PBEsol at r2SCAN's lattice run on diamond cubic Si (space group Fd-3m), vacancy-F pair (Vac_Si–F_i), charge state +1, Cs symmetry (remark: the structure may be metastable in r2SCAN) finished: bond length F-Si (at the defect, 64-site cell, one k-point) = 1.679 Å
r2SCAN run on t-phase Hf0.5Zr0.5O2 (space group P42/nmc) with 6.25 cation% Ti, εxx = εyy = +2% referred to the polar phase's (111) plane, this phase's own lowest-energy orientation, one SQS realization, Hf15Zr15Ti2O64 (remark: the same calculation in r2SCAN+rVV10 missed its lab check; the tetragonal cell is distorted, and is tetragonal only on average) finished: energy relative to the polar Pca21 film = 15.6 meV per formula unit
DD-PBE0 run on N on O's site in amorphous In-Ga-Zn oxide (In:Ga:Zn = 4:2:3), at an O site originally bonded to Zn at 1.94 Å, In at 2.12 Å, In at 2.24 Å, In at 2.28 Å, Fermi level at the conduction band minimum, against ½N2 and ½O2 (remark: a learned potential made the glass; not checked against measurements, and a related check on crystals missed; a single hole may be bound too weakly; one site in one model) finished: formation energy (charge 0) = 4.83 eV
ωB97M-V//r2SCAN+rVV10 run on (benzene)(1,3-cyclohexadiene)ruthenium adsorbed on amorphous SiO2 with 4.1 Si-CH3 per nm², molecular adsorbate, areal density 0.69 nm⁻² (remark: not checked against measurements; one small patch, and a learned potential made the glass) finished: adsorption energy (negative if bound) = -0.71 eV
HSE06 on r2SCAN+rVV10 geometries run on freestanding ZrO2 membrane with (112) faces and 8 cation layers, derived from the tetragonal P42/nmc polymorph, clean surfaces, biaxial strain ε = +1.5%, indices of the 3.6 × 3.6 × 5.2 Å bulk cell (remark: this method missed its lab check; it may have no barrier to the lower form; only metastable; the k-mesh can miss a band edge) finished: ionisation energy (from the bulk band edge, mean of both faces) = 7.72 eV
HSE06 run on vanadium on W's site beside C on S's site in free-standing monolayer 2H-WS2 (remark: such sites, shapes and spins missed their lab check) finished: distance from the C atom to its nearest neighbour, V (charge -2) = 1.97 Å, Bader charge of the C atom (charge -2) = -1.06 e
RPBE//rev-vdW-DF2 run on decomposition of surface-bound Mo(cyclo-CCHCHCHCH)(CO)2(NO) to adsorbed Mo(CO)2(NO) and adsorbed cyclo-CCHCHCHCH on molybdenum (110) (remark: a ligand is bound by another atom than usual; the barrier may be far too high, as the path may not begin at the reactant's lowest pose; DFT didn't follow the whole path) finished: activation barrier from the adsorbed reactant = 2.25 eV
optB86b-vdW run on a bilayer of H-WSTe (S-W-Te from the bottom) on WSe2 in AbA BcB stacking, sites lettered from the bottom, anions in capitals, strained to a common lattice (remark: not checked against measurements; sensitive to the choice of valence shells) finished: interlayer spacing between the facing atomic planes = 3.049 Å